DFT results

compound & space group & case & theory & remark & result \\
\hline
molybdenum & Im-3m, #229 & diffusion of interstitial sulfur & PBEsol + harmonic transition-state theory on rescaled r²SCAN geometries and vibrations & not checked against measurements; the barrier differs much at the rougher settings that chose the path; most of the impurity would be trapped at vacancies, so a measured diffusivity would be lower & log10 of the diffusivity in m²/s (100 °C) -10.7; log10 of the diffusivity in m²/s (400 °C) -9.2; log10 of the diffusivity in m²/s (800 °C) -8.5; activation energy of diffusion (Arrhenius slope at 400 °C) 0.24 eV; log10 of the diffusion prefactor D0 in m²/s (400 °C) -7.4 \\
amorphous Al2O3 film surface with an areal OH density of 7.2/nm² & - & reaction [C6H6N]* + WCl5 → Cl* + [C6H6N]WCl4 at a full inhibitor layer of aniline (bound by aniline + OH* → C6H6N* + H2O; 4.5 per nm²), 1.11 nm² supercell & r²SCAN+rVV10 & not checked against measurements; one patch of a glass that a learned potential made; the slab has a lower form & reaction energy (from the separated reactants to the adsorbed products) -0.84 eV; reaction energy (from the separated reactants to the separated products) -0.76 eV \\
W(CO)6 adsorbed on hydroxylated m-HfO2(-111), 2.3 terminal + 2.3 bridging OH nm⁻² & - & adsorbed as the whole molecule, 0.76 per square nanometre & r²SCAN+rVV10 & a bond of the surface opens & net Bader charge on the adsorbate -0.24 e; vacuum level shift on adsorption 0.33 eV \\
the gas-phase reaction TiCl3(NHEt) → TiHCl3 + HN=CHMe & - & - & PBE0-D3(BJ) & not checked against measurements; the saddle lies below the separated products & activation enthalpy at 298 K (one step) 187.1 kJ/mol; activation entropy at 298 K and 1 bar (one step) -14 J/(mol K) \\
amorphous SiO2 film surface with an areal OH density of 4.1/nm² & - & reaction OH* + EtSH → SEt* + H2O (EtSH = ethanethiol), 1.45 nm² supercell & r²SCAN+rVV10 & not checked against measurements; one patch of a glass that a learned potential made; the slab has a lower form & reaction energy (from the separated reactants to the adsorbed products) 0.30 eV; reaction energy (from the separated reactants to the separated products) 0.50 eV; desorption energy of the gaseous product 0.20 eV \\
amorphous InGaZnO4 (a-InGaZnO4) & - & In atom (bonded to 4 O and 1 H; to 4 O without the defect; 2.16 Å from the defect) at an O vacancy holding one H (charge -1; as H on metal; the missing O was bonded to 2 In and 1 Ga; nearest metals In at 1.9 Å, In at 2.5 Å, Ga at 3.1 Å, Ga at 3.7 Å and Ga at 3.8 Å) & r2SCAN & such values missed their lab check, which had only other elements; a learned potential made the glass; it may ionize in a larger cell; metals trap two of the electrons, and in HSE06 such forms are almost never as stable as charge +1 & quadrupole coupling C_Q of ¹¹⁵In 306 MHz; field-gradient asymmetry η 0.67 \\
amorphous organosilicate dielectric (SiCOH) containing one -CH3 group per silicon atom (simulated as Si22C22O33H66) & - & one H2O molecule, transition-state structure in one cell's limiting constriction, whose centre lies 1.62 Å from the nearest atom of the undistorted network, shortest contact 1.94 Å from guest H to host O & r²SCAN+rVV10 & the glass is a bond-switching model & harmonic wavenumber of the guest with the glass held still (7th highest mode) 190 cm-1; harmonic wavenumber of the guest with the glass held still (8th highest mode) 130 cm-1 \\
gas-phase reaction Hf(CH3)2Cp2 + Si(OH)(OSiH3)3 → Hf(OSi(OSiH3)3)(CH3)2Cp + CpH & - & second reactant: a molecular model of a lone silanol; surface modeled: silica & PBE0-D3(BJ)//ωB97X-D3(BJ) & not checked against measurements; part of the path wasn't followed, so the barrier may be higher & activation enthalpy at 298 K (from separated reactants, singlet path) 45.5 kJ/mol \\
vanadium on W's site in free-standing monolayer WS2 (2H) under 2% biaxial tension & - & - & rev-vdW-DF2 & - & most stable charge with Fermi level in mid gap -1 e \\
the gas-phase dissociative electron attachment e⁻ + Fe(CO)3(SMe2) → Fe(CO)2(SMe2)⁻ + CO & - & - & B2GP-PLYP-D3(BJ)//ωB97X-D3(BJ) & not checked against measurements; a ground state's spin is unsure; spin-contaminated & thermochemical threshold energy at 0 K 1.31 eV \\
gaseous FeS & - & name: iron monosulfide & CCSD(T)//ωB97X-D3(BJ) & not checked against measurements & vertical ionization energy 7.97 eV; vertical electron affinity 1.73 eV \\
SiGe:B (F-43m, N_B = 7.3×10²⁰ cm⁻³, 3.12% of Ge sites) & - & non-SOC calculation, ordered alloy host at its undoped r2SCAN lattice constants, periodic neutral impurity array & r2SCAN & not checked against measurements & Fermi level below the valence band edge 0.289 eV; Fermi level below the conduction band edge 1.046 eV \\